[HSEsol] Fe6SiGe2(10-10) surface (P-62m), film thickness 16.7 Å: near-Fermi-level density of states (DOS, window half-width ≈ 0.2 eV) = 0.358 states/eV per atom, spin polarization near the Fermi level = -31.52 %, highest spin magnetic moment among all atomic sites = 3.029 μ_B
[PBEsol] Cs2RbK2CuSb2 (R-3m), neutral Rb vacancy, 32-atom cell: net spin magnetization integrated over the cell = 0.999 μ_B, highest spin magnetic moment among all atomic sites = 0.042 μ_B